Simulation summary

At the DFT (LDA) level, TaCoAl2 (110) (P4/mmm) (10.0 Å thin film) (remark: doubtful) shows a magnetic moment per atom of 0.06 μ_B/atom. According to DFT (LDA), a (100) film of Mn3Ga2Al2 (~8 Å thick, indexed on the ordered crystal's axes, outermost Al replaced by In) has a magnetic moment per atom of 1.14 μ_B/atom. At the hybrid DFT (HSE06) level, Na2Li2IrO4 (001) (C2/m) (6.0 Å thin film) shows a magnetic moment per atom of 0.11 μ_B/atom. At the LAK level, ZrCo3Ni3Si6 (Cmm2) shows a magnetic moment per atom of 0.34 μ_B/atom. According to DFT (LDA), CrSbS3 (Pnma) has a magnetic moment per atom of 0.60 μ_B/atom. At the DFT (r2SCAN) level, FeCoNi (001) (Pnma) (3.7 Å thin film) shows a magnetic moment per atom of 1.97 μ_B/atom. At the MS-PBEl level, the (110) surface of YbVO4 (I41/amd) (9.9 Å film) (remark: 4f moments left out) shows a magnetic moment per atom of 0.00 μ_B/atom. At the DFT (r2SCAN) level, LaCrOSe2 (010) (C2/m) (5.8 Å thin film) shows a magnetic moment per atom of 0.73 μ_B/atom. According to DFT-PBEsol, Co4NiPt4Cu (Cm) has a magnetic moment per atom of 0.92 μ_B/atom. At the DFT-PBEsol level, Nb5Co5RuPt (Imm2) shows a magnetic moment per atom of 0.05 μ_B/atom. At the rVV10 level, a sheet of VSn3S3Se5 (Pm) (2-layer slab) shows a magnetic moment per atom of 0.06 μ_B/atom. According to HSE12s, Cs2TlMnCl6 (Fm-3m) has a magnetic moment per atom of 0.40 μ_B/atom. According to DFT-PBEsol, potassium hexabromoosmate (001) (C2/m) (5.9 Å thin film) has a magnetic moment per atom of 0.22 μ_B/atom. According to hybrid DFT (HSE06), Ba3PdPt2Mn3Ga3 (Cm) has a magnetic moment per atom of 1.01 μ_B/atom. According to HISS, the (100) surface of YFeF6 (C2/m) (13.1 Å film) has a magnetic moment per atom of 0.62 μ_B/atom. At the DFT (r2SCAN) level, Np2Pd2In (P4/mbm) (remark: not the ground state) shows a magnetic moment per atom of 1.60 μ_B/atom. According to TM, the (0001) surface of MnPt3 (P63/mmc) (9.0 Å film) has a magnetic moment per atom of 1.08 μ_B/atom. According to hybrid DFT (HSE06), Fe2Al (100) (I4/mmm) (4.3 Å thin film) has a magnetic moment per atom of 1.98 μ_B/atom. At the DFT (r2SCAN) level, MnIr3 (P63/mmc) (remark: not the ground state) shows a magnetic moment per atom of 0.60 μ_B/atom. At the DFT (LDA) level, Fe6BGe2 (P-62m) shows a magnetic moment per atom of 1.38 μ_B/atom. At the DFT (r2SCAN) level, the (010) surface of La2CoMnO6 (P21/c) (5.4 Å film) shows a magnetic moment per atom of 0.60 μ_B/atom. At the DFT-PBEsol level, elpasolite Rb2NaCrF6 shows a magnetic moment per atom of 0.30 μ_B/atom. At the DFT-PBEsol level, Mn4Fe4PdPtNi2 (Cm) (remark: doubtful) shows a magnetic moment per atom of 0.23 μ_B/atom. According to DFT-PBEsol, the (11-20) surface of FeCoPt (P-6m2) (6.1 Å film) has a magnetic moment per atom of 1.70 μ_B/atom.